Simulation summary

crystal; case; theory; remark; result
SiO2 on Si0.75Ge0.25(110) strained to Si; Si dangling bond (backed by three Si, a centre of the Pb family) near the interface, 0.9 Å into the Si0.75Ge0.25 from interface 1, total charge +1, reaction: Si-H + H on an anion → bare Si + H2; HISS; "one path at one site in one model; the same calculation in HSE06 missed its lab check"; "forward activation energy 0.93 eV; Ea,rev 0.44 eV; energy of reaction (final minus initial state) 0.49 eV"
near-interface Si dangling bond with three Si back-bonds at HfO2/Si(001); 0.7 Å into the Si from interface 2, the lower (001) face of Si against HfO2, total charge 0, reaction: Si• + NH3 → Si-NH2 + H; DFT (r2SCAN); "one path at one site in one model; the released atom ends up bonded, not free; more than one step, with one saddle converged; not checked against measurements"; "forward activation energy 1.10 eV; Ea,rev 1.18 eV"
Si dangling bond back-bonded to two Si and one O near the SiO2/Si(001) interface; 1.2 Å into the Si from interface 1, total charge 0, reaction: Si-H → bare Si + H in a nearby bond; HISS; "one path at one site in one model; the same calculation in HSE06 missed its lab check"; "forward activation energy 3.21 eV; Ea,rev 0.59 eV; energy of reaction (final minus initial state) 2.62 eV"
silicon dangling bond backed by two Si and one Ge near the interface of HfO2/SiO2 on Si0.75Ge0.25(001) biaxially strained to Si; 0.4 Å into the Si0.75Ge0.25 from interface 1, the upper (001) face of Si0.75Ge0.25 against SiO2, total charge +1, reaction: Si-H + H in a bond of the channel → bare Si + H2; DFT (r2SCAN); "one path at one site in one model; the reactants have a lower arrangement; the same calculation in HSE06 missed its lab check"; "forward activation energy 0.85 eV; energy of reaction (final minus initial state) 0.21 eV"
threefold-coordinated Si atom (C_3≡Si•) near the interface of SiO2 on polar 4H-SiC faces; 0.8 Å into the 4H-SiC from interface 1, the Si face, (0001), of 4H-SiC against SiO2, total charge 0, reaction: Si-H + HCl → Si-Cl + H2; DFT (r2SCAN); "one path at one site in one model; not checked against measurements"; "forward activation energy 1.43 eV; Ea,rev 1.22 eV; energy of reaction (final minus initial state) 0.20 eV"
near-interface regular In–O bond, a-HfO2 on a-In3GaZn2O8; 2.3 Å into the amorphous In3GaZn2O8 from interface 1, total charge 0, reaction: In-O + H2 → In-H + H-O; RPBE; "one path at one site in one model; the bonds that change differ from those named; not checked against measurements"; "forward activation energy 1.13 eV; Ea,rev 0.59 eV; energy of reaction (final minus initial state) 0.54 eV"
near-interface oxygen vacancy in a-SiO2/a-InGaZnO4, structural model 2; 1.8 Å into the amorphous SiO2 from interface 2, total charge +2, reaction: H in the O vacancy + H on a nearby anion → the vacancy + H2; DFT (r2SCAN); "one path at one site in one model; not checked against measurements"; "forward activation energy 1.55 eV; Ea,rev 1.12 eV; energy of reaction (final minus initial state) 0.44 eV"
near-interface regular Al–O bond, a-Al2O3 on a-InGaZnO4; 0.3 Å into the amorphous InGaZnO4 from interface 1, total charge 0, reaction: among the atoms of Al-O + HF, a step that breaks In-O, In-O, In-O, In-O, In-O, O-Al and O-H and forms In-F, In-O, In-O, In-O, In-O, O-Al and O-H; HISS; "one path at one site in one model; a more direct path may be much lower; may include a change elsewhere in the stack; not checked against measurements"; "forward activation energy 1.97 eV; Ea,rev 1.80 eV"
N vacancy near the interface of Si3N4 on the polar faces of GaN; 3.9 Å into the GaN from interface 1, the Ga face, (0001), of GaN against Si3N4, total charge +1, reaction: the N vacancy + H2 → 2 H on its cations; hybrid DFT (HSE06); "one path at one site in one model; not checked against measurements"; "forward activation energy 0.18 eV; Ea,rev 2.16 eV; energy of reaction (final minus initial state) -1.98 eV"
As dangling bond with one As, one Ga and one In back-bond near the Al2O3/As-terminated In0.5Ga0.5As(001) interface; 1.3 Å into the In0.5Ga0.5As from interface 1, the upper As-terminated (001) face of In0.5Ga0.5As against Al2O3, total charge 0, reaction: As-H + H′2 → As-H′ + HH′; RPBE; "one path at one site in one model; not checked against measurements"; "forward activation energy 2.05 eV; Ea,rev 1.57 eV; energy of reaction (final minus initial state) 0.47 eV"
near-interface regular Ga–O bond, a-HfO2 on a-InGa3Zn2O8; 1.6 Å into the amorphous InGa3Zn2O8 from interface 2, total charge 0, reaction: among the atoms of Ga-O + H2, a step that breaks Ga-O, In-O, In-O, Hf-O, Hf-H and H-H and forms In-H, O-Hf and O-H; hybrid DFT (HSE06); "one path at one site in one model; a more direct path may be much lower; the reactants have a lower arrangement; not checked against measurements"; forward activation energy 1.07 eV
a Ge dangling bond (backed by two Si and one Ge) near the interface of SiO2 on relaxed Si0.5Ge0.5(001); 0.5 Å into the Si0.5Ge0.5 from interface 2, total charge 0, reaction: Ge• + H2 → Ge-H + H; DFT (r2SCAN); "one path at one site in one model; the released atom ends up bonded, not free; the reactants have a lower arrangement; the same calculation in HSE06 missed its lab check"; "forward activation energy 0.22 eV; energy of reaction (final minus initial state) -0.71 eV"
Si2=N• dangling bond near the Si3N4/Si(001) interface; 1.6 Å into the amorphous Si3N4 from interface 2, total charge 0, reaction: N• + H2 → N-H + H; hybrid DFT (HSE06); "one path at one site in one model; the bonds that change differ from those named; the released atom ends up bonded, not free; a carrier stays in the bands, so the reacting atoms have another charge; not checked against measurements"; "forward activation energy 0.26 eV; Ea,rev 0.59 eV; energy of reaction (final minus initial state) -0.33 eV"
vacant O site near the interface of orthorhombic-phase HfO2(100) on amorphous SiO2; 0.3 Å into the orthorhombic HfO2 from interface 1, total charge +1, reaction: H in the O vacancy → the vacancy + H on a nearby anion; hybrid DFT (HSE06); "one path at one site in one model; not checked against measurements"; "forward activation energy 1.25 eV; Ea,rev 0.78 eV; energy of reaction (final minus initial state) 0.47 eV"
an O vacancy near the interface of amorphous SiO2 on β-Ga2O3(-201); 1.0 Å into the β-Ga2O3 from interface 1, total charge +1, reaction: H in the O vacancy → the vacancy + H on a nearby anion; hybrid DFT (HSE06); "one path at one site in one model; not checked against measurements"; "forward activation energy 2.00 eV; Ea,rev 0.46 eV; energy of reaction (final minus initial state) 1.54 eV"
regular O site near the interface between amorphous InGaZnO4 and amorphous HfO2 on top of it; 5.6 Å into the amorphous HfO2 from interface 2, total charge +1, reaction: among the atoms of O-H, a step that breaks O-H and forms Zn-O, Hf-O, Hf-H and O-H; HISS; "one path at one site in one model; a more direct path may be much lower; not checked against measurements"; "forward activation energy 1.27 eV; Ea,rev 1.68 eV"
O vacancy near the interface of La-doped HfO2/SiO2 on Si(001); 0.2 Å into the amorphous HfO2 from interface 2, the first interface of SiO2 with HfO2, total charge +1, reaction: H in the O vacancy → the vacancy + H on a nearby anion; hybrid DFT (HSE06); "one path at one site in one model; not checked against measurements"; "forward activation energy 1.76 eV; Ea,rev 0.13 eV; energy of reaction (final minus initial state) 1.63 eV"
a-Y2O3/a-SiO2 interface with a nearby oxygen vacancy; 0.7 Å into the amorphous Y2O3 from interface 1, total charge +1, reaction: H in the O vacancy → the vacancy + H on a nearby anion; HISS; "one path at one site in one model; not checked against measurements"; forward activation energy 2.96 eV
an O vacancy near the interface of amorphous Al2O3 on amorphous SiO2; 1.2 Å into the amorphous Al2O3 from interface 1, total charge +1, reaction: H in the O vacancy → the vacancy + H on a nearby anion; DFT (r2SCAN); "one path at one site in one model; an end point may not be fully relaxed; may include a change elsewhere in the stack; not checked against measurements"; "forward activation energy 2.45 eV; Ea,rev 0.76 eV; energy of reaction (final minus initial state) 1.68 eV"
a-HfO2/a-Al2O3 interface with a nearby oxygen vacancy; 0.1 Å into the amorphous Al2O3 from interface 1, total charge +2, reaction: H in the O vacancy + H on a nearby anion → the vacancy + H2; DFT (r2SCAN); "one path at one site in one model; more than one step, with one saddle converged; not checked against measurements"; "forward activation energy 0.71 eV; Ea,rev 1.10 eV"
regular O site near the interface between amorphous In2O3 and amorphous HfO2 on top of it; 2.4 Å into the amorphous In2O3 from interface 1, total charge +1, reaction: O-H → H on another O, sought towards the channel's middle; hybrid DFT (HSE06); "one path at one site in one model; not checked against measurements"; "forward activation energy 0.32 eV; Ea,rev 1.56 eV; energy of reaction (final minus initial state) -1.24 eV"
O vacancy near the interface of SiO2 on the polar faces of GaN; 3.0 Å into the amorphous SiO2 from interface 1, the Ga face, (0001), of GaN against SiO2, total charge 0, reaction: Si-Si + H2 → Si-H + H-Si; DFT (r2SCAN); "one path at one site in one model; may include a change elsewhere in the stack; not checked against measurements"; "forward activation energy 2.54 eV; Ea,rev 2.62 eV; energy of reaction (final minus initial state) -0.08 eV"
dangling bond on an N atom bonded to two Si and one Ga, near Si3N4/polar-Al0.25Ga0.75N interfaces; 1.4 Å into the amorphous Si3N4 from interface 1, the metal face, (0001), of Al0.25Ga0.75N against Si3N4, total charge 0, reaction: N• + H2 → N-H + H; LC-ωPBE; "one path at one site in one model; the dangling bond's spin starts on another atom; an end point may not be fully relaxed; not checked against measurements"; "forward activation energy 0.70 eV; Ea,rev 0.81 eV; energy of reaction (final minus initial state) -0.12 eV"
S vacancy near the h-BN/monolayer MoS2 interface; 1.5 Å into the monolayer MoS2 from interface 1, total charge +1, reaction: H in the S vacancy → the vacancy + H on a nearby anion; r²SCAN+rVV10; "one path at one site in one model; may include a change elsewhere in the stack; not checked against measurements"; "forward activation energy 1.68 eV; Ea,rev 1.13 eV; energy of reaction (final minus initial state) 0.55 eV"